DFT results

Q: What does rev-vdW-DF2 give for the reaction H2* → 2 H* on Al-terminated RuAl(100) precovered with 7.4 CH3 per nm² (1.07 nm² cell)?
A: The TS bond distance of the cleaving H–H bond is 1.05 Å, the TS imaginary mode frequency with a frozen slab (absolute value) is 1201 1/cm, the net adsorbate charge at the transition state from Bader analysis is -0.51 e and the zero-point vibrational energy correction to the forward reaction barrier is 0.02 eV.